DFT results

crystal  system  method  remark  result
AlN(10-10), with one OH on each top Al and one H on each top N  surface O atom (bonded to Al, and to W of the adsorbate; level with the adsorbate-free surface's top heavy atom) beside intact adsorbed WF6, coverage 1.08 per nm²  r²SCAN+rVV10  the surface is metastable, as it has a lower form; partly dissociated, with a bond stretched by over 18%; at best metastable, as a reacted form is lower; a bond of the surface opens  oxygen–aluminum bond length 2.06 angstrom; distance from surface O to the bonded W atom of the adsorbate 1.81 angstrom
bare Al(111)  O atom (bonded to 3 Al of the surface) of the adsorbed product of the step OMe* → O* + CH3* (earlier: OMe is adsorbed alone), coverage 0.91 per nm²  r²SCAN+rVV10  the product may have lower forms  O–Al(surf) bond length 1.83 angstrom; vertical position with respect to the top non-H surface atom prior to adsorption 0.8 angstrom